Computed values

With PBEsol, we obtain for SrZn3Ag2 (space group P6/mmm) a lowest optical phonon frequency at Γ (imaginary shown as negative) of 74.76 1/cm, a basal-plane ρe-ph at 300 K of 15.67 micro-ohm cm, a ρph(300 K) along c of 10.13 micro-ohm cm, an e-ph coupling constant of 0.501 and an electron mean free path at 300 K of 8.600 nm.
Calculations on SrLuSb (space group I4/mmm) with MACE-MPA-0 (machine-learned potential) yield a lowest optical phonon frequency at Γ (imaginary shown as negative) of 53.90 1/cm.
Calculations on MgIn₂GeN₄ (space group I4̄) with PBEsol yield a lowest optical phonon frequency at Γ (imaginary shown as negative) of 135.9 1/cm.
With PBEsol, we obtain for KB₃S₅ (space group P1) (uniaxially strained by +1.2% along [010]) a lowest optical phonon frequency at Γ (imaginary shown as negative) of 65.75 1/cm.
With PBEsol, we obtain for HfPdCuSn (space group F4̄3m) a lowest optical phonon frequency at Γ (imaginary shown as negative) of 112.7 1/cm.
Calculations on RbNaAuBi (space group Ama2) with PBEsol yield a lowest optical phonon frequency at Γ (imaginary shown as negative) of 21.72 1/cm.
With r2SCAN, we obtain for AgF3 (space group P6322) a lowest optical phonon frequency at Γ (imaginary shown as negative) of 109.0 1/cm.
Calculations on CdGa₄Sb₄Te (space group R3m) with PBEsol yield a lowest optical phonon frequency at Γ (imaginary shown as negative) of 26.82 1/cm, a lattice thermal conductivity (κxx + κyy + κzz)/3 at 300 K of 7.804 W/mK, a phonon thermal conductivity κph in the plane normal to c at 300 K of 9.230 W/mK and an average lattice thermal conductivity of the isotopically pure crystal at 300 K of 7.954 W/mK.
With r2SCAN, we obtain for Ag₂VPO₆ (space group C2/m) (P = 2 GPa) a lowest optical phonon frequency at Γ (imaginary shown as negative) of 11.14 1/cm, a one-third of the trace of the high-frequency dielectric tensor of 4.694 and a n_avg (long-wavelength limit, mean over directions) of 2.167.
Calculations on LiBaInSb₂ (space group I4̄m2) with PET-OMat-S (machine-learned potential) yield a lowest optical phonon frequency at Γ (imaginary shown as negative) of 52.39 1/cm.
With LDA, we obtain for ZrNbRe2 (space group P4/mmm) a lowest optical phonon frequency at Γ (imaginary shown as negative) of 127.8 1/cm.
Calculations on NbRh (space group P4/mmm) with HSE06 yield a lowest optical phonon frequency at Γ (imaginary shown as negative) of 157.7 1/cm.
With PBEsol, we obtain for Sc₃NiCu₂ (space group Cmmm) (biaxially strained by -3% in the (001) plane) a lowest optical phonon frequency at Γ (imaginary shown as negative) of 59.03 1/cm.
With r2SCAN, we obtain for TaIrSi (space group F-43m) a lowest optical phonon frequency at Γ (imaginary shown as negative) of 200.9 1/cm, a lattice thermal conductivity (κxx + κyy + κzz)/3 at 300 K of 49.96 W/mK and an average lattice thermal conductivity of the isotopically pure crystal at 300 K of 50.46 W/mK.
Calculations on ε1-Cu₃Ge (space group Pmmn) (uniaxially strained by -1.5% along [001]) with HSE06 yield a lowest optical phonon frequency at Γ (imaginary shown as negative) of 104.8 1/cm.
Calculations on TlMgGaCl₆ (space group P312) with r2SCAN yield a lowest optical phonon frequency at Γ (imaginary shown as negative) of 41.86 1/cm, a one-third of the trace of the high-frequency dielectric tensor of 3.053, a n_avg (long-wavelength limit, mean over directions) of 1.747 and a birefringence (ne − no) of 0.009.
With HSE06, we obtain for BaMgAg₂Al₂ (space group P3̄m1) a lowest optical phonon frequency at Γ (imaginary shown as negative) of 67.76 1/cm.
With PBEsol, we obtain for Ag₂SnGeBr₆ (space group R3) a lowest optical phonon frequency at Γ (imaginary shown as negative) of 28.79 1/cm, a one-third of the trace of the high-frequency dielectric tensor of 6.364 and a n_avg (long-wavelength limit, mean over directions) of 2.523.
Calculations on Zr₃ZnC (space group Pm3̄m) with PET-MAD-S 1.6 (machine-learned potential) yield a lowest optical phonon frequency at Γ (imaginary shown as negative) of 134.0 1/cm.
Calculations on HfTiZnIn (space group P4mm) with r2SCAN yield a lowest optical phonon frequency at Γ (imaginary shown as negative) of 93.75 1/cm.
Calculations on Cu₂SiSe₃ (space group Imm2) (P = 1 GPa) with PET-OMat-S (machine-learned potential) yield a lowest optical phonon frequency at Γ (imaginary shown as negative) of 54.26 1/cm.
With PBEsol, we obtain for Sc₂InAl₂N₅ (space group C2/m) a lowest optical phonon frequency at Γ (imaginary shown as negative) of 160.7 1/cm, a one-third of the trace of the high-frequency dielectric tensor of 7.871 and a n_avg (long-wavelength limit, mean over directions) of 2.805.
Calculations on sinoite (Si₂N₂O) (biaxially strained by +1.5% in the (001) plane) with PBEsol yield a lowest optical phonon frequency at Γ (imaginary shown as negative) of 177.2 1/cm, a lattice thermal conductivity (κxx + κyy + κzz)/3 at 300 K of 87.08 W/mK and an average lattice thermal conductivity of the isotopically pure crystal at 300 K of 88.52 W/mK.
With r2SCAN, we obtain for Rb2AgF3 (space group Immm) a lowest optical phonon frequency at Γ (imaginary shown as negative) of -59.57 1/cm, a one-third of the trace of the high-frequency dielectric tensor of 2.405 and a n_avg (long-wavelength limit, mean over directions) of 1.551.